Calculated properties

compound, system, theory, remark, molecular adsorption energy (negative if bound) [eV]
OH-terminated amorphous SiO2 (4.1 OH nm⁻²), "dicobalt hexacarbonyl tert-butylacetylene adsorbed on a full inhibitor layer of (dimethylamino)trimethylsilane (bound by SiMe3(NMe2) + H* → SiC3H9* + C2H7N; 2.8 per nm²), simulation cell cross-section 1.45 nm²", rev-vdW-DF2//r2SCAN+rVV10, not checked against measurements; one patch of a glass that a learned potential made; the slab has a lower form, -0.55
(-111) facet of monoclinic HfO2 bearing 2.3 terminal and 2.3 bridging hydroxyl (OH) groups per square nanometer, "bis(ethylcyclopentadienyl)ruthenium adsorbed on a full inhibitor layer of aniline (bound by aniline + OH* → C6H6N* + H2O; 4.6 per nm²), less one molecule per cell,, simulation cell cross-section 1.31 nm²", HSE06-D3(BJ)//r2SCAN+rVV10, not checked against measurements, -0.84